{"compound": "ordered Cd₀.₅Mg₀.₂₅Zn₀.₂₅Cl₂", "system": "sheet", "method": "GGA-PBE", "energy of mixing from CdZnCl4 and CdMgCl4 as such sheets [meV/atom]": 0.706}